Q: What does DFT-PBE give for LiCuS (P63/mmc) (+1% biaxial strain in the (0001) plane)?
A: The lattice constant a is 3.917 Å, the lattice constant c is 6.921 Å, the density is 3.704 g/cm³, the mean distance to the nearest neighbour is 2.457 Å, the shortest distance from S to its first shell of neighbours is 2.261 Å and the longest distance from S to its first shell of neighbours is 2.261 Å.

Q: What does DFT-r2SCAN give for TiWO₅ (I4mm)?
A: The lattice constant a is 5.144 Å, the lattice constant c is 9.217 Å, the density is 4.244 g/cm³ and the mean distance to the nearest neighbour is 1.849 Å.

Q: What does DFT-PBEsol give for Ta₂O₅ (Cmmm) (uniaxial strain ∥ [010]: -0.75%)?
A: The lattice constant a is 3.862 Å, the lattice constant b is 12.92 Å, the lattice constant c is 3.866 Å, the density is 7.609 g/cm³, the mean distance to the nearest neighbour is 1.934 Å and the shortest distance from Ta to its first shell of neighbours is 1.897 Å.
As measured, unstrained Ta2O5 (β, orthorhombic) has a density of 8.18 g/cm³.

Q: What does DFT-r2SCAN give for CsTaSe3 (P63mc)?
A: The lattice constant a is 7.687 Å, the lattice constant c is 6.182 Å, the density is 5.782 g/cm³ and the mean distance to the nearest neighbour is 2.728 Å.

Q: What does PBE+D3(BJ) give for NbW2ReSe8 (P3m1)?
A: The lattice constant a is 3.327 Å, the lattice constant c is 25.08 Å, the density is 8.830 g/cm³ and the mean distance to the nearest neighbour is 2.544 Å.

Q: What does DFT-r2SCAN give for Y2SiGeO7 (Cm)?
A: The lattice constant a is 6.946 Å, the lattice constant b is 9.070 Å, the lattice constant c is 4.847 Å, the density is 4.341 g/cm³, the mean distance to the nearest neighbour is 1.780 Å and the β of the conventional cell is 102.0 °.

Task: estimate the DFT-r2SCAN result for Hg₂O (Pn3̄m) (1 GPa).
Answer: lattice constant a 5.160 Å, density 10.09 g/cm³, mean distance to the nearest neighbour 2.234 Å, shortest distance from Hg to its first shell of neighbours 2.234 Å, longest distance from Hg to its first shell of neighbours 2.234 Å and change in volume -1.851 %

Task: estimate the rev-vdW-DF2 result for NbWTe₄ (P6̄m2) (uniaxial strain ∥ [11̄00]: -1%).
Answer: lattice constant a 3.576 Å, lattice constant c 13.93 Å, density 8.419 g/cm³, mean distance to the nearest neighbour 2.763 Å, shortest distance from Nb to its first shell of neighbours 2.786 Å and longest distance from Nb to its first shell of neighbours 2.794 Å

Task: estimate the DFT-PBE result for CrMnTe₂ (Imm2).
Answer: lattice constant a 4.198 Å, lattice constant b 12.11 Å, lattice constant c 7.256 Å, density 6.520 g/cm³ and mean distance to the nearest neighbour 2.822 Å

Q: What does DFT-PBEsol give for alpha-Ti₂O₃?
A: The lattice constant a is 5.044 Å, the lattice constant c is 13.89 Å, the density is 4.679 g/cm³, the mean distance to the nearest neighbour is 2.000 Å, the shortest distance from O to its first shell of neighbours is 2.000 Å and the longest distance from O to its first shell of neighbours is 2.057 Å.
Measurements on it find a = 5.148, c = 13.63 Å (corundum type) and a density of 4486 kg/m³, or 4.486 g/cm³ (corundum type).

Task: estimate the DFT-PBEsol result for InGa₃P₃As (P3m1).
Answer: lattice constant a 3.948 Å, lattice constant c 13.05 Å, density 4.637 g/cm³ and mean distance to the nearest neighbour 2.393 Å

Q: What does PBE+U give for Na₂CoF₄ (P2₁/c)?
A: The lattice constant a is 5.763 Å, the lattice constant b is 7.699 Å, the lattice constant c is 11.33 Å and the β of the conventional cell is 120.5 °.

Q: What does DFT-r2SCAN give for rock-salt VN (Fm3̄m)?
A: The lattice constant a is 4.106 Å, the density is 6.232 g/cm³, the mean distance to the nearest neighbour is 2.053 Å and the shortest distance from V to another atom is 2.053 Å.
In experiments on it, a = 4.14 Å (cF8) and the density is 6.13 g/cm³ (face-centred cubic).

Task: estimate the DFT-PBE result for MnCu₂ (Pnma) (uniaxial strain ∥ [100]: +3%).
Answer: lattice constant a 5.380 Å, lattice constant b 3.571 Å, lattice constant c 7.925 Å, density 7.942 g/cm³, mean distance to the nearest neighbour 2.553 Å and shortest distance from Mn to its first shell of neighbours 2.521 Å

Q: What does DFT-PBEsol give for LuRuB (P6̄2m)?
A: The lattice constant a is 6.555 Å, the lattice constant c is 3.309 Å, the density is 11.60 g/cm³, the mean distance to the nearest neighbour is 2.454 Å, the shortest distance from Ru to its first shell of neighbours is 2.311 Å and the longest distance from Ru to its first shell of neighbours is 2.863 Å.

Task: estimate the DFT-PBEsol result for AlB₂N₂P (Cm).
Answer: lattice constant a 7.487 Å, lattice constant b 2.523 Å, lattice constant c 8.088 Å, density 2.477 g/cm³, mean distance to the nearest neighbour 1.602 Å and β of the conventional cell 109.2 °